DFT results

Compound  System  Theory  Remark  ΔE vs. stoichiometric interface (ref. O2, 0 K, no correction) [eV per O removed]
a shorted capacitor of polar (Pca21) Hf0.5Zr0.5O2 (111) between Ir(111) electrodes  6 cation planes thick, ordered alloy, fcc Ir strained to fit the film, abrupt single-domain model, polarization counted from cubic fluorite, with 1/2 O removed for each outermost cation at its top interface, polarized away from the top interface  PBEsol on r2SCAN+rVV10 geometries  not checked against measurements; includes any change in the interface's reconstruction  2.88